optB86b-vdW predicts that MoCrN<sub>2</sub> in P-3m1, no. 164 (under an applied pressure of 8 GPa) (remark: doubtful) has a DOS within ~0.2 eV of E<sub>F</sub> of 0.661 states/eV per atom and an average band velocity magnitude at E<sub>F</sub> of 4.458 10⁵ m/s.
PBE gives MnNiAl2 in P4/mmm a calculated electronic band gap of 0.00 eV.
PBE predicts that GeSi<sub>4</sub>C<sub>5</sub> in R3m, no. 160 (cell parameters taken from SnSi<sub>4</sub>C<sub>5</sub>) has a calculated electronic band gap of 1.92 eV.
PBEsol gives a two-dimensional (2D) nanosheet of ReMoS<sub>4</sub> (uniaxial Δa/a<sub>0</sub> = -0.5%, with a the shortest lattice vector) a DOS within ~0.2 eV of E<sub>F</sub> of 0.476 states/eV per atom, a strain energy of 0.231 meV/atom and a uniaxial stress as force per unit width (positive for tension) of -0.556 N/m.
WC gives Mg3PAs in Pmm2 (remark: doubtful) an average electron effective mass of 0.36 m_e.
PBEsol predicts that FeSeS in Pmn2<sub>1</sub>, no. 31 ((100) in-plane biaxial strain of -1.2%) has a length of lattice vector a of 3.478 angstrom, a lattice constant b of 4.510 angstrom, a cell length c of 5.463 angstrom, a mass per unit volume of 6.468 g cm⁻³, an avg. NN distance r<sub>NN</sub> of 2.227 angstrom and a shortest S–X distance (X in the first shell) of 2.195 angstrom.
PBEsol gives C15 Al<sub>2</sub>Sc ((001) in-plane biaxial strain of +3%) a mass per unit volume of 2.937 g cm⁻³, an avg. NN distance r<sub>NN</sub> of 2.828 angstrom, a shortest Sc–X distance (X in the first shell) of 3.109 angstrom, a longest Sc–X distance (X = first-shell neighbor) of 3.313 angstrom and a lattice strain perpendicular to the (001) planes of -1.127 %. In the lab, unstrained Al2Sc (Fd-3m) shows a density of 3.017 g/cm³ (X-ray density).
LDA predicts that VTaO<sub>5</sub> in Pm, no. 6 (under an applied pressure of 10 GPa) has a calculated smallest direct gap of 1.275 eV.